DFT results

Task: estimate the HSE06@PBE result for cubic PbZrO₃ [#221] (started as Pm-3m).
Answer: theoretical Eg 3.50 eV

Q: What does PBE give for hübnerite (MnWO₄) (no spin)?
A: The theoretical Eg is 0.00 eV.

Task: estimate the B3LYP result for Cu₂ScAlO₄ [#164].
Answer: theoretical Eg 3.76 eV

Q: What does HSE06@PBE give for Cd₂Sb₂O₇ [#227]?
A: The theoretical Eg is 1.85 eV.

Q: What does PBE0@PBE give for K₂SeBr₆ [#225] (-0.5% biaxial strain in the (001) plane)?
A: The theoretical Eg is 3.06 eV.

Task: estimate the optB88-vdW result for PtNiAl₂ [#123] (+3.38% shear strain between [010] and [001]).
Answer: theoretical Eg 0.00 eV

Task: estimate the GFN1-xTB (tight binding) result for InB₅N₃As₃ [#8].
Answer: theoretical Eg 0.00 eV

Q: What does rev-vdW-DF2 give for Mo₂SSeTe₂ [#187] (P-6m2 order with 0% unlike pairs)?
A: The theoretical Eg is 0.00 eV.